[HSE] B1 common salt: calculated bandgap = 6.5 eV [expt.: band gap = 9.0 eV]
[HSEsol] rocksalt lanthanum monotelluride (Fm-3m, cubic): elastic modulus C33 = 168 GPa, elastic modulus C44 = 8.3 GPa, elastic modulus C66 = 8.3 GPa
[r²SCAN] ottemannite ditin trisulfide: calculated direct band gap = 1.12 eV
[SCAN] MnPd (Pm-3m, cubic) (remark: in its own antiferromagnetic order): magnetic moment = 0.0 μ_B/atom